Computed values

At the mBEEF level, orthorhombic CsH2I (Pmmn, orthorhombic) shows a formation energy of -0.94 eV/atom.

At the DFT-r2SCAN level, monoclinic InBi2O4F (C2/m, monoclinic) shows a formation energy of -1.66 eV/atom.

At the DFT-HSE06 level, Nb3Co4Zn (R-3m) shows a formation energy of -0.24 eV/atom.

According to BEEF-vdW, cubic Zr6ZnMgO2 (Fm-3m, cubic) has a formation energy of -1.05 eV/atom.

According to r2SCAN+D3(BJ), rhombohedral Zn2Hg2CdO5 (R3m, rhombohedral) has a formation energy of -0.93 eV/atom.

According to PET-OMat-S (machine-learned potential), tetragonal Al3AuPd2 (P4/mmm, tetragonal) has a formation energy of -0.69 eV/atom.

At the DFT-r2SCAN level, tetragonal Rh3RuMo2Si2 (I4mm, tetragonal) shows a formation energy of -0.49 eV/atom.

At the DFT (LDA) level, monoclinic Zn4Ca2S2TeSe3 (C2, monoclinic) (remark: doubtful: it includes the strain energy of another functional's geometry) shows a formation energy of -0.98 eV/atom.